{"compound": "Cd₅OSe₄", "space_group": "I4̄m2, tetragonal", "method": "hybrid DFT (HSE06)", "theoretical energy band gap [eV]": 1.24}